{"formula": "(1 1 1)-oriented diamond-cubic Ge surface", "sg": "Fd3̄m, cubic", "case": "13.1 Å film, hydrogen-capped", "xc": "GGA-PBEsol", "calculated Eg^dir [eV]": 0.339}